Simulation summary

| Formula | System | Theory | Remark | Al-O bond length (min) [Å] | Longest Al–O bond length [Å] | Aluminum–chlorine bond distance to the adsorbate [Å] |
|---|---|---|---|---|---|---|
| clean (11̄02) face of Al₂O₃ in the alpha phase | surface Al atom (bonded to 5 O, and to Cl of the adsorbate; 0.3 Å below the adsorbate-free surface's top heavy atom) beside intact adsorbed SiMe3Cl, adsorbate coverage of 0.82 per nm² | r2SCAN+rVV10 | at best metastable, as a reacted form is lower | 1.79 | 2.01 | 2.49 |